First-principles data

## La₃NiCu₃ (C2/m), (001) surface plane, 14.5 Å thin film
hybrid DFT (HSE06) results
remark: doubtful: it includes the strain energy of another functional's geometry
surface energy σ: 0.9 J m⁻²

## LaPdIn4Ga2 (P4/mmm)
DFT (LDA) results
DOS near EF (about ±0.4 eV): 0.335 states/eV per atom

## TaWO₄ (Pmn2₁), (100) surface plane, 5.5 Å thin film
hybrid DFT (HSE06) results
remark: doubtful: it includes the strain energy of another functional's geometry
surface energy σ: 1.0 J m⁻²

## L12 niobium trialuminide
vdW-DF results
DOS near EF (about ±0.4 eV): 0.541 states/eV per atom

## HfW₂O₈ (hafnium tungstate) (P-3m1), two-dimensional (2D) nanosheet, 3-layer slab
HSE06+D3 results
mean nearest-neighbour distance: 1.789 Å
vertical distance between the top and bottom atoms: 19.52 Å
mean spacing of neighbouring layers: 6.283 Å

## MgNi2P2 (I4/mmm), Mn substituting for Ni, 1 in 10
hybrid DFT (HSE06) results
remark: doubtful: it includes the strain energy of another functional's geometry
substitutional energy: 1.8 eV

## SrIrBN (P4/nmm), C substituting for N, 1 in 8
mBEEF results
remark: doubtful: it includes the strain energy of another functional's geometry
substitutional energy: 3.7 eV

## TiIrGe (P-6m2), (11-20) surface, 6.4 Å film
DFT (r2SCAN) results
DOS near EF (about ±0.2 eV): 0.757 states/eV per atom

## Li₂AuSn₂ (I4₁/amd), (001) surface plane, 9.8 Å thin film
hybrid DFT (HSE06) results
remark: doubtful
DOS near EF (about ±0.2 eV): 0.406 states/eV per atom

## TiNi₃Zn₂ (P-3m1), (10-10) surface plane, 7.1 Å thin film
hybrid DFT (HSE06) results
remark: doubtful: it includes the strain energy of another functional's geometry
surface energy σ: 2.0 J m⁻²

## La3FeGa3Ge2 (P-62m), (10-10) surface, 6.2 Å film
hybrid DFT (HSE06) results
vacuum work function: 3.4 eV

## Sr₂Ga₃ (Fdd2), (100) surface plane, 13.0 Å thin film
DFT (r2SCAN) results
DOS near EF (about ±0.2 eV): 0.601 states/eV per atom

## IrGeP (Pmn2₁), (100) surface plane, 10.1 Å thin film
PET-OMat-S (machine-learned potential) results
surface energy σ: 1.4 J m⁻²

## TaWCr2 (P4/mmm), neutral Cr vacancy, 32-atom cell, from the pure elements
DFT-PBEsol results
E_f: 2.8 eV

## ScHfZn2 (P4/mmm), (110) surface, 4.6 Å film
r2SCAN+SOC results
remark: doubtful: it includes the strain energy of another functional's geometry
surface energy σ: 1.7 J m⁻²

## Y₂CuZnAs₂O₂ (P-4m2), neutral Cu-on-Y antisite defect (CuY), 32-atom cell, μi = μi(pure element)
DFT-PBEsol results
E_f: 7.5 eV